{"formula": "InGaZnO₄ with an amorphous structure", "case": "O atom (neighbours Ga at 1.83 Å (which has 4 O), Ga at 1.87 Å (4 O), In at 2.17 Å (6 O)), defect-free, quenched sample 7, 1 eV broadening, energy scale calibrated to ZnO's measured peak", "xc": "r²SCAN with half a core hole", "remark": "such values missed their lab check; a learned potential made the glass", "E_onset (O K-edge, σ = 0.25 Mb) [eV]": 532.29, "centroid energy of the O K-edge absorption spectrum between 528 and 548 eV [eV]": 539.24, "energy position E_max of the only O K-edge XAS maximum [eV]": 537.8}